Simulation summary

| Compound | Space group | Theory | Result |
|---|---|---|---|
| Ca2Fe2GaLaO8 | Pm | r2SCAN+U | principal component of the electric field gradient at the gallium site 4.27 ×10²¹ V/m²; EFG asymmetry parameter η at the Ga site 0.19; magnitude of the Ga quadrupole coupling constant 17.7 MHz; highest-frequency Ga NQR line 8.89 MHz |
| AlCaY | P63/mmc | DFT-r2SCAN | principal component of the electric field gradient at the aluminum site 0.66 ×10²¹ V/m²; EFG asymmetry parameter η at the Al site 0.00; magnitude of the Al quadrupole coupling constant 2.35 MHz; highest-frequency Al NQR line 0.705 MHz |
| BaPr2NiO5 | Immm | r2SCAN+U | principal component of the electric field gradient at the barium site 9.94 ×10²¹ V/m²; EFG asymmetry parameter η at the Ba site 0.83; magnitude of the Ba quadrupole coupling constant 56.7 MHz; highest-frequency Ba NQR line 31.5 MHz; principal component of the electric field gradient at the nickel site -11.8 ×10²¹ V/m²; EFG asymmetry parameter η at the Ni site 0.06 |
| Co3FeTa2 | R-3m | DFT-r2SCAN | principal component of the electric field gradient at the cobalt site -3.73 ×10²¹ V/m²; EFG asymmetry parameter η at the Co site 0.18; magnitude of the Co quadrupole coupling constant 37.9 MHz; highest-frequency Co NQR line 8.09 MHz |
| GaF3 | R-3c | DFT-r2SCAN | principal component of the electric field gradient at the gallium site -0.45 ×10²¹ V/m²; EFG asymmetry parameter η at the Ga site 0.00; magnitude of the Ga quadrupole coupling constant 1.84 MHz; highest-frequency Ga NQR line 0.921 MHz; principal component of the electric field gradient at the fluorine site 14.6 ×10²¹ V/m²; EFG asymmetry parameter η at the F site 0.24 |
| Ca4SSb2 | I4/mmm | r2SCAN+rVV10 | principal component of the electric field gradient at the antimony site -11.6 ×10²¹ V/m²; EFG asymmetry parameter η at the Sb site 0.00; magnitude of the Sb quadrupole coupling constant 152 MHz; highest-frequency Sb NQR line 45.7 MHz; principal component of the electric field gradient at the sulfur site 4.33 ×10²¹ V/m²; EFG asymmetry parameter η at the S site 0.00 |
| Al2CuFe2 | R-3m | DFT-r2SCAN | principal component of the electric field gradient at the aluminum site 0.48 ×10²¹ V/m²; EFG asymmetry parameter η at the Al site 0.00; magnitude of the Al quadrupole coupling constant 1.71 MHz; highest-frequency Al NQR line 0.512 MHz |
| NiS5V2 | Cmcm | r2SCAN+rVV10 | principal component of the electric field gradient at the nickel site -2.76 ×10²¹ V/m²; EFG asymmetry parameter η at the Ni site 0.63; magnitude of the Ni quadrupole coupling constant 10.8 MHz; highest-frequency Ni NQR line 5.76 MHz; principal component of the electric field gradient at the vanadium site -2.69 ×10²¹ V/m²; EFG asymmetry parameter η at the V site 0.20 |
| ordered AgAlTe0.5Se1.5 | C2 | r2SCAN+rVV10 | principal component of the electric field gradient at the tellurium site -17.7 ×10²¹ V/m²; EFG asymmetry parameter η at the Te site 0.89 |
| Ag7LaZn5 | Imm2 | DFT-r2SCAN | principal component of the electric field gradient at the lanthanum site 2.70 ×10²¹ V/m²; EFG asymmetry parameter η at the La site 0.54; magnitude of the La quadrupole coupling constant 13.4 MHz; highest-frequency La NQR line 2.79 MHz |
| Co2O8P2Sr | P-1 | r2SCAN+U | principal component of the electric field gradient at the strontium site 4.26 ×10²¹ V/m²; EFG asymmetry parameter η at the Sr site 0.92; magnitude of the Sr quadrupole coupling constant 31.4 MHz; highest-frequency Sr NQR line 4.86 MHz |
| YPd4Au7 | P-1 | DFT-r2SCAN | principal component of the electric field gradient at the yttrium site 1.94 ×10²¹ V/m²; EFG asymmetry parameter η at the Y site 0.83 |
| As2MgNi3 | C2/m | DFT-r2SCAN | principal component of the electric field gradient at the magnesium site 0.86 ×10²¹ V/m²; EFG asymmetry parameter η at the Mg site 0.71; magnitude of the Mg quadrupole coupling constant 4.12 MHz; highest-frequency Mg NQR line 1.14 MHz |
| C6H2CdN2O4 | P21/c | r2SCAN+rVV10 | principal component of the electric field gradient at the cadmium site 8.50 ×10²¹ V/m²; EFG asymmetry parameter η at the Cd site 0.31 |
| CaCoIn5 | P4/mmm | DFT-r2SCAN | principal component of the electric field gradient at the calcium site 0.47 ×10²¹ V/m²; EFG asymmetry parameter η at the Ca site 0.00; magnitude of the Ca quadrupole coupling constant 0.462 MHz; highest-frequency Ca NQR line 0.099 MHz; principal component of the electric field gradient at the cobalt site 0.81 ×10²¹ V/m²; EFG asymmetry parameter η at the Co site 0.00 |
| TiFe2Ni | P4/mmm | DFT-r2SCAN | principal component of the electric field gradient at the nickel site -2.28 ×10²¹ V/m²; EFG asymmetry parameter η at the Ni site 0.00; magnitude of the Ni quadrupole coupling constant 8.95 MHz; highest-frequency Ni NQR line 4.47 MHz |
| Ge3PdY2 | Pmm2 | DFT-r2SCAN | principal component of the electric field gradient at the palladium site 9.57 ×10²¹ V/m²; EFG asymmetry parameter η at the Pd site 0.46; magnitude of the Pd quadrupole coupling constant 153 MHz; highest-frequency Pd NQR line 44.1 MHz |
| Sr5Si3H | I4/mcm | DFT-r2SCAN | principal component of the electric field gradient at the hydrogen site 0.07 ×10²¹ V/m²; EFG asymmetry parameter η at the H site 0.00; magnitude of the H quadrupole coupling constant 0.0046 MHz; highest-frequency H NQR line 0.0034 MHz |
| CsHO5Si2 | Pnma | DFT-r2SCAN | principal component of the electric field gradient at the cesium site 10.3 ×10²¹ V/m²; EFG asymmetry parameter η at the Cs site 0.37; magnitude of the Cs quadrupole coupling constant 0.850 MHz; highest-frequency Cs NQR line 0.180 MHz; principal component of the electric field gradient at the hydrogen site 0.40 ×10²¹ V/m²; EFG asymmetry parameter η at the H site 0.26 |
| CoHfZn3 | P21/m | DFT-r2SCAN | principal component of the electric field gradient at the hafnium site 27.3 ×10²¹ V/m²; EFG asymmetry parameter η at the Hf site 0.17; magnitude of the Hf quadrupole coupling constant 2222 MHz; highest-frequency Hf NQR line 475 MHz; principal component of the electric field gradient at the cobalt site 4.41 ×10²¹ V/m²; EFG asymmetry parameter η at the Co site 0.42 |
| Ba3Ir4Ge4 | I-43m | DFT-r2SCAN | principal component of the electric field gradient at the barium site -29.6 ×10²¹ V/m²; EFG asymmetry parameter η at the Ba site 0.00; magnitude of the Ba quadrupole coupling constant 169 MHz; highest-frequency Ba NQR line 84.4 MHz; principal component of the electric field gradient at the germanium site -8.68 ×10²¹ V/m²; EFG asymmetry parameter η at the Ge site 0.00 |
| InNaS2 | R-3m | DFT-r2SCAN | principal component of the electric field gradient at the sodium site -0.23 ×10²¹ V/m²; EFG asymmetry parameter η at the Na site 0.00; magnitude of the Na quadrupole coupling constant 0.571 MHz; highest-frequency Na NQR line 0.286 MHz; principal component of the electric field gradient at the indium site 1.10 ×10²¹ V/m²; EFG asymmetry parameter η at the In site 0.00 |
| CaLa2Ni9 | R-3m | DFT-r2SCAN | principal component of the electric field gradient at the calcium site 3.83 ×10²¹ V/m²; EFG asymmetry parameter η at the Ca site 0.00; magnitude of the Ca quadrupole coupling constant 3.78 MHz; highest-frequency Ca NQR line 0.810 MHz; principal component of the electric field gradient at the lanthanum site -2.82 ×10²¹ V/m²; EFG asymmetry parameter η at the La site 0.00 |
| Tutton's salt Cs2Mn(SO4)2·6H2O | - | r2SCAN+U | principal component of the electric field gradient at the cesium site -2.59 ×10²¹ V/m²; EFG asymmetry parameter η at the Cs site 0.92; magnitude of the Cs quadrupole coupling constant 0.214 MHz; highest-frequency Cs NQR line 0.042 MHz; principal component of the electric field gradient at the manganese site -2.42 ×10²¹ V/m²; EFG asymmetry parameter η at the Mn site 0.70 |
| CuFNaO4S | C2/c | r2SCAN+U | principal component of the electric field gradient at the fluorine site 11.6 ×10²¹ V/m²; EFG asymmetry parameter η at the F site 0.51 |
| CuNb2Ni3 | P63/mmc | DFT-r2SCAN | principal component of the electric field gradient at the niobium site -0.58 ×10²¹ V/m²; EFG asymmetry parameter η at the Nb site 0.00; magnitude of the Nb quadrupole coupling constant 4.48 MHz; highest-frequency Nb NQR line 0.746 MHz; principal component of the electric field gradient at the nickel site 0.91 ×10²¹ V/m²; EFG asymmetry parameter η at the Ni site 0.27 |
| Br6GaTlU | P-31c | r2SCAN+U | principal component of the electric field gradient at the bromine site -9.40 ×10²¹ V/m²; EFG asymmetry parameter η at the Br site 0.68; magnitude of the Br quadrupole coupling constant 70.2 MHz; highest-frequency Br NQR line 37.7 MHz |
| B3TaZr | Cmcm | DFT-r2SCAN | principal component of the electric field gradient at the zirconium site 3.45 ×10²¹ V/m²; EFG asymmetry parameter η at the Zr site 0.25; magnitude of the Zr quadrupole coupling constant 14.7 MHz; highest-frequency Zr NQR line 4.35 MHz; principal component of the electric field gradient at the tantalum site 13.2 ×10²¹ V/m²; EFG asymmetry parameter η at the Ta site 0.42 |
| Co6Ga5Nb | Cmmm | DFT-r2SCAN | principal component of the electric field gradient at the niobium site 1.23 ×10²¹ V/m²; EFG asymmetry parameter η at the Nb site 0.55; magnitude of the Nb quadrupole coupling constant 9.55 MHz; highest-frequency Nb NQR line 1.55 MHz |
| Bi2La2O7 | Fd-3m | DFT-r2SCAN | principal component of the electric field gradient at the lanthanum site -10.7 ×10²¹ V/m²; EFG asymmetry parameter η at the La site 0.00; magnitude of the La quadrupole coupling constant 53.1 MHz; highest-frequency La NQR line 11.4 MHz; principal component of the electric field gradient at the bismuth site 19.0 ×10²¹ V/m²; EFG asymmetry parameter η at the Bi site 0.00 |
| Ca5In4La | P4/mmm | DFT-r2SCAN | principal component of the electric field gradient at the lanthanum site -8.01 ×10²¹ V/m²; EFG asymmetry parameter η at the La site 0.00; magnitude of the La quadrupole coupling constant 39.9 MHz; highest-frequency La NQR line 8.54 MHz |
| Bi2BrO4Tl | P4/mmm | DFT-r2SCAN | principal component of the electric field gradient at the bromine site 4.11 ×10²¹ V/m²; EFG asymmetry parameter η at the Br site 0.00; magnitude of the Br quadrupole coupling constant 30.7 MHz; highest-frequency Br NQR line 15.4 MHz; principal component of the electric field gradient at the oxygen site -3.24 ×10²¹ V/m²; EFG asymmetry parameter η at the O site 0.87 |